First-principles data

A neutral interstitial lithium atom (Li(i)) in Pb3Zr2TiO9 in P3m1 (30-atom cell, from the pure elements) was studied in DFT-LDA (remark: doubtful: it includes the strain energy of another functional's geometry), where its ΔE_f equals -0.26 eV.
TaPtSi in F-43m was studied in DFT (r2SCAN), where its unit-cell parameter a equals 5.974 Å, its crystal density equals 12.59 g/cc, its mean nearest-neighbor separation equals 2.587 Å and its mean interatomic distance between platinum and its 8 nearest neighbouring atoms equals 2.587 Å.
Within r2SCAN+rVV10, a neutral Pd vacancy (site 3 of 5) in CrPd14Ga in P4/mmm (32-atom cell) is found to have an average DOS within approximately ±0.4 eV of the Fermi level of 1.179 states/eV per atom, a spin polarization near the Fermi level of 22.62 % and a maximum site-projected spin moment of 3.422 Bohr magnetons.
Within DFT (PBEsol), the (110) Ag2HgGeS2Se2 surface in Fmm2 (11.5 Å film) is found to have a γ_surf of 0.43 J/m².